adsorption structure of NF$_{3}$ on dehydrated a-SiO$_{2}$ bearing 1.4 free OH nm⁻² and strained, surface-exposed silicon atoms, coverage 0.69 per nm², reacted: split into NOF (with O from the surface, unbound) and 2 × F (on Si), 2 F-N bonds opened | RPBE-D3//r2SCAN+rVV10 (remark: the same calculation in r2SCAN+rVV10 missed its lab check; one small patch, and a learned potential made the glass; the surface is metastable, as it has a lower form; other products may be lower) | reactive adsorption energy from the gas (negative if exothermic) -5.16 eV
reaction 6 Al3Ti(s) + Al(C2H5)3(g) → 6 TiC(s) + 19 Al(s) + 15/2 H2(g) | rev-vdW-DF2 (remark: this method missed its lab check, putting depositions too far uphill) | electronic reaction energy -0.01 eV | reaction free energy with each gas at 1 bar (200 °C) -5.24 eV | reaction free energy with each gas at 1 bar (300 °C) -5.99 eV | reaction free energy with each gas at 1 bar (400 °C) -6.75 eV
gas-phase reaction between GeCl$_{2}$ and SiH$_{3}$ yielding GeCl and SiH$_{3}$Cl by abstraction | transition-state theory with Eckart tunneling on PBE0-D3(BJ)//ωB97X-D3(BJ) (remark: overstated, as the saddle lies below the reactants) | log10 of the rate constant in cm³ molecule⁻¹ s⁻¹ (100 °C, high-pressure limit) -9.4 | log10 of the rate constant in cm³ molecule⁻¹ s⁻¹ (200 °C, high-pressure limit) -9.4 | log10 of the rate constant in cm³ molecule⁻¹ s⁻¹ (300 °C, high-pressure limit) -9.6 | log10 of the rate constant in cm³ molecule⁻¹ s⁻¹ (400 °C, high-pressure limit) -10.0
fluorinated α-Al$_{2}$O$_{3}$(0001) with 10.2×10¹⁴ F/cm², reaction Al(NMe2)3* → Al vacancy + Al(NMe2)3(g) at a top Al atom (originally bonded to 3 F and 3 O), in a rebuilt form of the surface, 1.37 nm² cell | ωB97M-V//r2SCAN+rVV10 (remark: not checked against measurements; a state may be metastable; the starting site has a lower form; the surface has many rebuilt forms, and lower ones may exist) | desorption energy of the etch product 6.01 eV